First-principles data

vdW-DF2 gives AlEt3 adsorbed on bare W(110) (adsorbed as the whole molecule, 0.88 per square nanometre) (remark: the same calculation in r2SCAN+rVV10 missed its lab check; counts from the monomer, though the vapour can be largely dimers; at best metastable, as a reacted form is lower in r2SCAN+rVV10) an energy of adsorption, negative when adsorption is favorable of -1.08 eV.
rev-vdW-DF2//r2SCAN+rVV10 predicts that H2 adsorbed on a free sheet of graphene (coverage 0.77 per nm², intact) has an energy of adsorption, negative when adsorption is favorable of -0.05 eV.
RPA+rSE@PBEsol//r2SCAN+rVV10 predicts that acetic acid adsorbed on hydroxylated anatase TiO2(001), with 4.7 terminal OH per nm² (coverage 0.78 per nm², intact) (remark: not checked against measurements; the real surface's reconstruction is left out) has an energy of adsorption, negative when adsorption is favorable of -0.81 eV.
rev-vdW-DF2 gives MoO2Cl2 adsorbed on the Si-terminated (10-11) surface of hexagonal MoSi2 (remark: this method missed its lab check) an Ead (negative = bound) of -3.31 eV and an E_form using solid Mo and HCl, H2O and H2 gases as references of -3.82 eV.
RPBE-D3//r2SCAN+rVV10 gives Hf(NEt2)4 adsorbed on β-Si3N4(0001) with 6.0 NH2 and 6.0 NH per nm² (adsorbed as the whole molecule, 0.67 per square nanometre) (remark: not checked against measurements) an energy of adsorption, negative when adsorption is favorable of -1.06 eV.
r2SCAN+rVV10 predicts that AsEt3 adsorbed on hydroxylated α-Al2O3(0001), with 15.3 bridging OH per nm² (adsorbed as the whole molecule, 0.73 per square nanometre) (remark: not checked against measurements) has an energy of adsorption, negative when adsorption is favorable of -0.72 eV.
RPBE//rev-vdW-DF2 gives HI adsorbed on Al-terminated θ-CuAl2(001) precovered with 10.9 F per nm² (1.46 nm² cell) (remark: the same calculation in rev-vdW-DF2 missed its lab check on clean surfaces; the surface itself rearranges; the layer rearranges into a lower form than its reference; the search may have missed a lower arrangement of the layer; may include a further rebuilding of the surface) an Ead (negative = bound) of 0.43 eV.
rev-vdW-DF2 gives Al(CH3O)Cl2 adspecies on the Al termination of Al3Ta(110) (remark: this method missed its lab check) an Ead (negative = bound) of -2.83 eV and a ΔEf (vs. Al(s), CH4(g), H2O(g), HCl(g), H2(g)) of -4.46 eV.
rev-vdW-DF2//r2SCAN+rVV10 predicts that BuOH adsorbed on hydroxylated monoclinic HfO2(-111), with 2.3 terminal OH and 2.3 bridging OH per nm² (coverage 0.76 per nm², intact) (remark: not checked against measurements) has an energy of adsorption, negative when adsorption is favorable of -1.38 eV.
RPBE//rev-vdW-DF2 predicts that adsorbed Co(CO)4 on Co/Si-terminated CoSi2(110) (remark: the same calculation in rev-vdW-DF2 missed its lab check; a pose with a barely broken bond is lower; some starts fell apart, so it may be short-lived) has an Ead (negative = bound) of -0.40 eV and an E_form using solid Co and CH4, H2O and H2 gases as references of 8.28 eV.
rev-vdW-DF2 gives SiCl3CH3 adsorbed on δ-Ni2Si(100) (b < a < c setting) with Ni termination (remark: this method missed its lab check) an Ead (negative = bound) of -1.05 eV and a formation energy referenced to gas-phase CH4, SiH4, HCl and H2 of -3.43 eV.
vdW-DF2 gives SiMe3Cl adsorbed on TiN(111), with a full layer of O in the places of the next N (adsorbed as the whole molecule, 1.08 per square nanometre) (remark: not checked against measurements; an idealized termination) an energy of adsorption, negative when adsorption is favorable of -0.39 eV.
ωB97M-V//r2SCAN+rVV10 predicts that NO/AlN(0001) with NH2 and NH3 on the top-layer Al atoms in a 3:1 ratio (adsorbed as the whole molecule, 1.00 per square nanometre) (remark: not checked against measurements; the slab has an unscreened polarization field) has an energy of adsorption, negative when adsorption is favorable of -0.11 eV.
CCSD(T)-corrected RPA+rSE//r2SCAN+rVV10 gives RuCp2 adsorbed on α-cristobalite SiO2(101) with 2.4 OSiMe3 and 2.4 OH per nm² (adsorbed as the whole molecule, 0.61 per square nanometre) (remark: not checked against measurements; one of several forms of this termination) an energy of adsorption, negative when adsorption is favorable of -0.47 eV.
vdW-DF2 gives Sn(tBu)(NMe2)3 adsorbed on bare Cu(111) (adsorbed as the whole molecule, 0.67 per square nanometre) (remark: the same calculation in r2SCAN+rVV10 missed its lab check; partly dissociated, with a bond stretched by over 18%; at best metastable, as a reacted form is lower in r2SCAN+rVV10) an energy of adsorption, negative when adsorption is favorable of -0.98 eV.
r2SCAN+rVV10 predicts that the OH adsorption complex on clean Al(111) (adsorbed as the whole molecule, 0.91 per square nanometre) (remark: this method missed its lab check) has an energy of adsorption, negative when adsorption is favorable of -3.94 eV.
rev-vdW-DF2 gives SO2 adsorbed on bare Co(0001) (coverage 1.19 per nm², intact) (remark: the same calculation in r2SCAN+rVV10 missed its lab check) an energy of adsorption, negative when adsorption is favorable of -1.65 eV.
r2SCAN+rVV10//rev-vdW-DF2 gives MoOF adsorbed on Mo(111) (remark: the same calculation in rev-vdW-DF2 missed its lab check) an Ead (negative = bound) of -6.70 eV and an E_form using solid Mo and HF, H2O and H2 gases as references of -3.31 eV.
ωB97M-V//r2SCAN+rVV10 gives WF6 adsorbed on hydroxylated rutile SnO2(110), with 4.7 terminal OH and 4.7 bridging OH per nm² (adsorbed as the whole molecule, 0.78 per square nanometre) (remark: not checked against measurements; depends on the slab's thickness) an energy of adsorption, negative when adsorption is favorable of -0.63 eV.
vdW-DF2 predicts that the N2 adsorption complex on clean Ir(111) (adsorbed as the whole molecule, 0.98 per square nanometre) (remark: the same calculation in r2SCAN+rVV10 missed its lab check) has an energy of adsorption, negative when adsorption is favorable of -0.26 eV.
RPBE//rev-vdW-DF2 predicts that Si2H6 on Si-precovered Rh(111) (9.9 Si/nm²) (supercell area of 1.01 nm²) (remark: the same calculation in rev-vdW-DF2 missed its lab check on clean surfaces) has an Ead (negative = bound) of 0.22 eV.
HSE06-D3//r2SCAN+rVV10 gives Cl(ads) on bare Cu2O(111), atomic adsorption (0.81/nm² coverage) (remark: not checked against measurements; a self-trapped state could be lower; the gap nearly closes, so it's sensitive to the cell and method; distant slab atoms move, so it may depend on the cell's size; the surface is metastable, as it has a lower form) an energy of adsorption, negative when adsorption is favorable of -3.02 eV and an adsorption energy per half Cl2 molecule consumed, free Cl2 as reference of -1.71 eV.
RPBE-D3//r2SCAN+rVV10 predicts that SiH4 adsorbed on fluorinated rutile GeO2(110), with 5.6 terminal F and 5.6 bridging F per nm² (coverage 0.93 per nm², intact) (remark: not checked against measurements; depends on the slab's thickness) has an energy of adsorption, negative when adsorption is favorable of -0.17 eV.
HSE06-D3//r2SCAN+rVV10 predicts that NiCp2 adsorbed on Si(100)-(2×1), with one Cl on each dimer atom (adsorbed as the whole molecule, 0.85 per square nanometre) (remark: not checked against measurements; the gap nearly closes, so it's sensitive to the cell and method) has an energy of adsorption, negative when adsorption is favorable of -0.49 eV.
rev-vdW-DF2 gives RuO4 on Al-precovered (14.9 nm⁻²), Al-terminated RuAl(100) (supercell area of 1.07 nm²) (remark: this method missed its lab check on clean surfaces; the surface itself rearranges; an adsorbed state may be short-lived; it may split as it lands; the layer is metastable) an Ead (negative = bound) of -9.84 eV and a change in adsorption energy relative to the clean surface (positive = weaker binding) of -1.96 eV.
ωB97M-V//r2SCAN+rVV10 gives PH3 on clean β-Ga2O3(010) (adsorbed as the whole molecule, 0.73 per square nanometre) (remark: not checked against measurements; the surface is metastable, as it has a lower form) an energy of adsorption, negative when adsorption is favorable of -1.17 eV.
rev-vdW-DF2//r2SCAN+rVV10 gives atomic H adsorbed on amorphous Si2N2O with 1.7 NH2, 3.4 OH and 3.4 NH per nm² (0.85/nm² coverage) (remark: not checked against measurements; one small patch, and a learned potential made the glass; the surface is metastable, as it has a lower form) an energy of adsorption, negative when adsorption is favorable of -0.19 eV and an adsorption energy per half H2 molecule consumed, free H2 as reference of 2.24 eV.
rev-vdW-DF2 gives NO on the Ni/Si-terminated NiSi(010) surface (b < a < c setting) (remark: this method missed its lab check) an Ead (negative = bound) of -2.61 eV and a ΔEf (vs. NH3(g), H2O(g), H2(g)) of 1.60 eV.
r2SCAN+rVV10 gives SiMe3(NMe2) adsorbed on hydroxylated wurtzite ZnO(10-10), with 3.0 terminal OH, 3.0 bridging OH and 3.0 H2O per nm² (adsorbed as the whole molecule, 0.75 per square nanometre) (remark: not checked against measurements) an energy of adsorption, negative when adsorption is favorable of -0.77 eV.
r2SCAN+rVV10//rev-vdW-DF2 predicts that adsorbed Al(CH3)2Cl on Al/Ir-terminated IrAl(110) (remark: the same calculation in rev-vdW-DF2 missed its lab check) has an Ead (negative = bound) of -2.20 eV and an E_form using solid Al and CH4, HCl and H2 gases as references of -1.98 eV.
r2SCAN+rVV10 predicts that SiH3Cl adsorbed on bare NiAl(110) (coverage 1.08 per nm², intact) (remark: this method missed its lab check; partly dissociated, with a bond stretched by over 18%; at best metastable, as a reacted form is lower in r2SCAN+rVV10) has an energy of adsorption, negative when adsorption is favorable of -1.31 eV.
r2SCAN+rVV10 gives WF6 on fluorinated cubic bixbyite Y2O3(111) with F_br at 3.1 nm⁻² (adsorbed as the whole molecule, 0.52 per square nanometre) (remark: not checked against measurements) an energy of adsorption, negative when adsorption is favorable of -2.86 eV.